Computed values

C₄H₉Br₃FMnN (No. 4) was studied in r2SCAN+rVV10, where its mean electron effective mass equals 16.00 electron masses.
Within r2SCAN+rVV10, Sn₂GeSe₃ (No. 156) is found to have a mean electron effective mass of 0.16 electron masses.
SrCu2Se2 (P-3m1) was studied in r2SCAN, where its mean electron effective mass equals 0.15 electron masses.
Within r2SCAN+U+rVV10, Sr₂MnBr₆ (No. 14) is found to have a mean electron effective mass of 4.60 electron masses.